Computed values

| Crystal | Space group | Functional | Result |
|---|---|---|---|
| La(SO4)Cl | P21/c | r²SCAN | average QTAIM charge of La 2.30 e; average QTAIM charge of S 4.10 e; average QTAIM charge of Cl -0.71 e; average QTAIM charge of O -1.42 e |
| Ba2AuS3 | Immm | r2SCAN+rVV10 | average QTAIM charge of Ba 1.48 e; average QTAIM charge of Au 0.19 e; average QTAIM charge of S -1.05 e |
| Li2SrI4 | C2/m | r2SCAN+rVV10 | average QTAIM charge of Li 0.90 e; average QTAIM charge of Sr 1.55 e; average QTAIM charge of I -0.84 e |
| MgSb2F8 | C2/m | r2SCAN+rVV10 | average QTAIM charge of Mg 1.80 e; average QTAIM charge of Sb 2.29 e; average QTAIM charge of F -0.80 e |
| Sr2PaVS6 | P21/c | r²SCAN | average QTAIM charge of Sr 1.57 e; average QTAIM charge of Pa 2.31 e; average QTAIM charge of V 1.58 e; average QTAIM charge of S -1.17 e |
| KCoTaSe3 | P21/m | r²SCAN | average QTAIM charge of K 0.81 e; average QTAIM charge of Co 0.31 e; average QTAIM charge of Ta 1.73 e; average QTAIM charge of Se -0.95 e |
| SrBiBSe4 | C2/m | r2SCAN+rVV10 | average QTAIM charge of Sr 1.56 e; average QTAIM charge of Bi 1.08 e; average QTAIM charge of B 1.09 e; average QTAIM charge of Se -0.94 e |
| skutterudite CeRu4As12 | - | r²SCAN | average QTAIM charge of Ce 1.66 e; average QTAIM charge of Ru -0.07 e; average QTAIM charge of As -0.11 e |
| H2SO4 | P21/c | r2SCAN+rVV10 | average QTAIM charge of H 0.68 e; average QTAIM charge of S 4.05 e; average QTAIM charge of O -1.35 e |
| GdIn3S6 | P21/m | r²SCAN | average QTAIM charge of Gd 1.93 e; average QTAIM charge of In 1.45 e; average QTAIM charge of S -1.05 e |
| BaMnH2Cl8 | C2/m | r2SCAN+U+rVV10 | average QTAIM charge of Ba 1.66 e; average QTAIM charge of Mn 1.66 e; average QTAIM charge of H 0.42 e; average QTAIM charge of Cl -0.52 e |
| Pd6InBi | P4/mmm | r²SCAN | average QTAIM charge of Pd -0.26 e; average QTAIM charge of In 0.84 e; average QTAIM charge of Bi 0.72 e |
| C11H9F2N5OS | P-1 | r2SCAN+rVV10 | average QTAIM charge of C 0.44 e; average QTAIM charge of H 0.23 e; average QTAIM charge of O -1.21 e; average QTAIM charge of N -0.88 e; average QTAIM charge of S 0.04 e; average QTAIM charge of F -0.69 e |
| YRu2GeSi | I4mm | r²SCAN | average QTAIM charge of Y 1.80 e; average QTAIM charge of Ru -0.95 e; average QTAIM charge of Ge -0.31 e; average QTAIM charge of Si 0.40 e |
| Cd2AuGaTe4 | I-42m | r2SCAN+rVV10 | average QTAIM charge of Cd 0.58 e; average QTAIM charge of Au -0.22 e; average QTAIM charge of Ga 0.72 e; average QTAIM charge of Te -0.41 e |
| Ra3MgTa2O9 | P-3m1 | r²SCAN | average QTAIM charge of Ra 1.62 e; average QTAIM charge of Mg 1.77 e; average QTAIM charge of Ta 2.94 e; average QTAIM charge of O -1.39 e |
| LaYNiPd | Amm2 | r²SCAN | average QTAIM charge of La 1.25 e; average QTAIM charge of Y 1.56 e; average QTAIM charge of Ni -1.28 e; average QTAIM charge of Pd -1.53 e |
| Y3RhPt2GaSn2 | Amm2 | r²SCAN | average QTAIM charge of Y 1.74 e; average QTAIM charge of Rh -1.23 e; average QTAIM charge of Pt -1.84 e; average QTAIM charge of Ga -0.10 e; average QTAIM charge of Sn -0.10 e |
| C13H10N4 | Cc | r2SCAN+rVV10 | average QTAIM charge of C 0.24 e; average QTAIM charge of H 0.08 e; average QTAIM charge of N -0.99 e |
| Sc4Pd2Pt3 | C2/m | r²SCAN | average QTAIM charge of Sc 1.62 e; average QTAIM charge of Pd -0.96 e; average QTAIM charge of Pt -1.52 e |
| CsBr2F7 | P21/c | r²SCAN | average QTAIM charge of Cs 0.96 e; average QTAIM charge of Br 1.55 e; average QTAIM charge of F -0.58 e |
| Y2Fe5Al5 | Pmmm | r²SCAN | average QTAIM charge of Y 1.58 e; average QTAIM charge of Fe -1.05 e; average QTAIM charge of Al 0.41 e |
| Ba2LaPt | P4/nmm | r²SCAN | average QTAIM charge of Ba 0.23 e; average QTAIM charge of La 1.39 e; average QTAIM charge of Pt -1.79 e |
| Bi2NiRhO6 | P21/c | r2SCAN+U | average QTAIM charge of Bi 2.00 e; average QTAIM charge of Ni 1.34 e; average QTAIM charge of Rh 1.49 e; average QTAIM charge of O -1.14 e |
| TlPdF6 | P-1 | r²SCAN | average QTAIM charge of Tl 1.97 e; average QTAIM charge of Pd 1.67 e; average QTAIM charge of F -0.61 e |
| Mn2Cu2Al3 | Cmmm | r²SCAN | average QTAIM charge of Mn -0.22 e; average QTAIM charge of Cu -1.07 e; average QTAIM charge of Al 0.86 e |
| Ba2RhRuO6 | C2/m | r²SCAN | average QTAIM charge of Ba 1.62 e; average QTAIM charge of Rh 1.40 e; average QTAIM charge of Ru 1.96 e; average QTAIM charge of O -1.10 e |
| Pt12CuIn3 | P4/mmm | r²SCAN | average QTAIM charge of Pt -0.33 e; average QTAIM charge of Cu 0.51 e; average QTAIM charge of In 1.16 e |
| ZrV14W | Cmmm | r²SCAN | average QTAIM charge of Zr 0.69 e; average QTAIM charge of V 0.06 e; average QTAIM charge of W -1.59 e |
| BaOsO4Br | C2/m | r2SCAN+rVV10 | average QTAIM charge of Ba 1.67 e; average QTAIM charge of Os 2.60 e; average QTAIM charge of O -0.89 e; average QTAIM charge of Br -0.70 e |
| YMg5Pt2 | Immm | r²SCAN | average QTAIM charge of Y 1.75 e; average QTAIM charge of Mg 1.26 e; average QTAIM charge of Pt -4.03 e |
| Fr2LiTaS4 | Fddd | r2SCAN+rVV10 | average QTAIM charge of Fr 0.84 e; average QTAIM charge of Li 0.87 e; average QTAIM charge of Ta 2.04 e; average QTAIM charge of S -1.15 e |